DFT results

crystal  case  theory  remark  nearest-neighbor distance from the molecule's H to surface Si [Å]  net Bader charge of the adsorbed molecule [e]
amorphous SiO₂ with Si-bound CH₃ groups at an areal density of 4.1 nm⁻²  methoxo(methyl)bis(methylcyclopentadienyl)hafnium adsorbed, 1.45 nm² cell  r2SCAN+rVV10  one patch of a glass that a learned potential made; the slab may have a lower form  2.88  0.01